At the r2SCAN+D4 level, HgCd3STe3 [R3m] (remark: doubtful: the gap is so narrow that the bands may be inverted) shows a harmonic mean of the directional hole effective masses of 0.103 m_e.

At the r2SCAN+D3(BJ) level, ordered Sn₀.₈₇₅Ge₀.₁₂₅AsSe [P2, No. 3] shows a V/N of 29 Å³/atom.